{"compound": "monoclinic V2SrO5", "space_group": "P2_1/m", "method": "HSE06 hybrid DFT", "remark": "doubtful", "calculated widest gap near the Fermi level [eV]": 3.308}
{"compound": "β-platinic oxide", "space_group": "Pnnm", "method": "r2SCAN meta-GGA", "formation energy [eV per atom]": -0.64, "experiment": "PtO2 (phase not stated): formation enthalpy = -134 kJ/mol (298 K)"}
{"compound": "monoclinic Mo4W3Ta4", "space_group": "C2/m", "system": "(1 0 0) surface plane, 14.3 Å thin film", "method": "HSE06 hybrid DFT", "density of states within about 0.2 eV of the Fermi level [states/eV per atom]": 0.639}
{"compound": "monoclinic MoNb6", "space_group": "C2/m", "system": "(1 0 0) surface plane, 5.1 Å thin film", "method": "DFT-LDA", "remark": "doubtful: it includes the strain energy of another functional's geometry", "surface energy [J/m²]": 2.87}
{"compound": "monoclinic ordered Sc0.1Ga0.1Al0.8N", "space_group": "C2/m", "method": "DFT (PBEsol)", "volume [Å³ per atom]": 8.7}
{"compound": "orthorhombic FeLa3C3", "space_group": "Cmcm", "system": "(0 0 1) surface plane, 8.2 Å thin film", "method": "r2SCAN meta-GGA", "remark": "doubtful", "work function [eV]": 3.02}
{"compound": "Pd5SnSe2", "space_group": "I4/mmm", "system": "sheet, 2 layers", "method": "r2SCAN+D3(BJ)", "calculated band gap [eV]": 0.00}
{"compound": "tetragonal Cu3AgPd2", "space_group": "P4/mmm", "system": "(1 0 1) surface plane, 11.4 Å thin film", "method": "HSE06 hybrid DFT", "remark": "doubtful: it includes the strain energy of another functional's geometry", "surface energy [J/m²]": 1.40}
{"compound": "CaLa2Ni2", "space_group": "Cmmm", "system": "(100) surface, 4.1 Å film", "method": "DFT-LDA", "remark": "doubtful: it includes the strain energy of another functional's geometry", "surface energy [J/m²]": 0.94}
{"compound": "tetragonal VTa2O6", "space_group": "P4_2/mnm", "system": "selenium incorporated on the oxygen sublattice (site 2 of 2), on 1 of 24 sublattice sites", "method": "DFT (PBEsol)", "remark": "not the ground state; doubtful: the moment doesn't fit the electron count, so bands are partly filled on this k-mesh", "net spin moment of the cell [μB]": 11.33, "largest spin moment on one atom [μB]": 1.966}
{"compound": "hexagonal ZnSnSe2", "space_group": "P6_3mc", "system": "ultrathin sheet, 3L", "method": "rVV10", "remark": "doubtful", "ionization energy [eV]": 6.21}
{"compound": "orthorhombic ordered Sn0.625Ge0.375O", "space_group": "Pmm2", "system": "antimony incorporated on the tin sublattice (site 4 of 5), on 1 of 10 sublattice sites", "method": "r2SCAN+rVV10", "remark": "doubtful: two programs disagree under rev-vdW-DF2", "substitution energy [eV]": 1.39}
{"compound": "MnPtNi4", "space_group": "P2/m", "method": "DFT (PBEsol)", "magnetic moment [μB per atom]": 1.00}
{"compound": "Sr4CaB3N6", "space_group": "Im-3m", "system": "O substituting for N, 1 in 12", "method": "DFT (PBEsol)", "density of states within about 0.4 eV of the Fermi level [states/eV per atom]": 0.151}
{"compound": "monoclinic HfSTe", "space_group": "P2_1/m", "system": "ultrathin sheet, 2L", "method": "r2SCAN+D3(BJ)", "cleavage energy [J/m²]": 0.29}
{"compound": "double perovskite MnCoY2O6", "system": "(0 1 0) surface plane, 11.1 Å thin film", "method": "DFT (PBEsol)", "work function [eV]": 4.80}